Computed values

compound, system, functional, remark, result
the reaction Mo(PhMe)2* → Mo(PhMe)* + PhMe* on Mo(110) precovered with 9.1 O per nm², 1.75 nm² cell, r²SCAN+rVV10//rev-vdW-DF2, "the same calculation in rev-vdW-DF2 missed its lab check on clean surfaces' barriers; the barrier may be too high, as the path starts above the reactants' lowest state; the path may rise further; any barrier to entering the layer is left out; only an estimate, as no saddle converged", transition-state energy referenced to the vapour-phase reactant -0.36 eV
sixfold-coordinated site on ScF3(100), "ligand transfer F* + Al(CH3)3 → CH3* + AlF(CH3)2, which hands CH3 to a top Sc atom (originally bonded to 6 F), 1.62 nm² supercell", ωB97M-V//r²SCAN+rVV10, r2SCAN+rVV10 missed its lab check on barriers; a higher saddle may lie on the way; a lower path may exist, "intrinsic barrier from the adsorbed state 0.53 eV; E_TS − E_separated reactants -1.38 eV; reverse activation barrier relative to the adsorbed products 0.62 eV; overall energy barrier, desorption included (largest energy rise from any state to any later state) 2.49 eV"